Simulation summary

Q: What does r²SCAN+D3(BJ)-ATM give for N substituting for O (4-fold site) in La2Nb2O5S2 (I4/mmm) (20% N)?
A: The density of states within about 0.4 eV of the Fermi level is 0.246 states/eV per atom.

Q: What does DFT (r2SCAN) give for a neutral niobium vacancy defect (Va$_{\mathrm{Nb}}$) in Nb1 O4 V1 (Pmma) (calculated in a cell of 24 atoms) (remark: doubtful: the average over energy may be far from the value at the Fermi level itself, and can even change the other way)?
A: The density of states within about 0.4 eV of the Fermi level is 0.124 states/eV per atom.

Task: estimate the DFT (r2SCAN) result for mercury replacing zinc (Hg$_{\mathrm{Zn}}$) in P1 Pd8 Zn2 (P4/mmm) (1 in every 8 substituted).
Answer: lattice constant a 3.888 Å, lattice constant c 10.78 Å, mean distance from the doped site to its 12 nearest neighbours 2.826 Å and change in volume per atom 1.017 %

Q: What does DFT (r2SCAN) give for neutral magnesium on the nickel site (Mg$_{\mathrm{Ni}}$) in Cu2 Mg4 Ni1 (R$\bar{3}$m) (28-atom supercell, referenced to the pure elements)?
A: The formation energy is 0.5 eV.

Task: estimate the v2-sregTM result for a thin (001)-oriented layer of As1 Mn1 Se1 (slab thickness of about 8 Å, indexed in the ordered cell, As atoms nearest the surface replaced with Bi) (remark: doubtful).
Answer: largest spin moment on one atom 3.278 μB

Task: estimate the PBEsol+DMFT result for C2 Nb4 Si1 (Cmcm).
Answer: largest lasting moment of a d shell in the paramagnet 0.071 μB and largest instantaneous moment of a d shell 1.688 μB

Q: What does BLYP give for manganese replacing silicon (Mn$_{\mathrm{Si}}$) (site 1 of 2) in α-trisilicon tetranitride (P31c) (1 in every 24 substituted)?
A: The net spin moment of the cell is 3 μB and the largest spin moment on one atom is 2.549 μB.

Task: estimate the r²SCAN+SOC result for a neutral native palladium interstitial (Pd$_{\mathrm{i}}$) in Bi1 Pd2 Sr1 (R$\bar{3}$m) (calculated in a cell of 32 atoms).
Answer: density of states within about 0.4 eV of the Fermi level 0.446 states/eV per atom

Q: What does r²SCAN+D3(BJ) give for a neutral Hf-on-Pt antisite in HfTiPtS6 (P3m1) (36-atom cell)?
A: The calculated widest gap near the Fermi level is 0.475 eV and the calculated gap between filled and empty levels is 0.475 eV.

Q: What does r²SCAN+SOC give for a neutral Ge vacancy in CoAl6Ge2 (P31m) (27-atom cell, from the pure elements) (remark: doubtful)?
A: The formation energy is 1.4 eV.

Task: estimate the DFT (PBEsol) result for neutral palladium on the platinum site (Pd$_{\mathrm{Pt}}$) (next to 8 Fe and 4 Pt) in Fe5 Pd1 Pt4 (C2/m) (calculated in a cell of 30 atoms).
Answer: mean outward shift of the defect site's first shell of neighbours 0.000 Å and largest shift of a host atom 0.019 Å

Task: estimate the SCAN+rVV10 result for the (100) surface of In5As3Sb2 (C2/m) (9.3 Å film) (remark: doubtful: it includes the strain energy of another functional's geometry).
Answer: surface energy 0.6 J/m2

Q: What does DFT (r2SCAN) give for Ag4 Al2 Mg1 (R$\bar{3}$m)?
A: The density of states within about 0.4 eV of the Fermi level is 0.263 states/eV per atom.

Task: estimate the N12 result for Al4 Ca1 O10 Sr3 (P1).
Answer: mean electron effective mass 0.44 m_e

Task: estimate the DFT (PBEsol) result for Ba1 Mg2 S3(010) (Immm) (thickness t = 10.3 Å).
Answer: ionization energy 4.9 eV

Task: estimate the PET-MAD-S 1.6 (machine-learned potential) result for C1 Mo1 W1(100) (Pca2$_1$) (thickness t = 12.1 Å).
Answer: surface energy 3.3 J/m2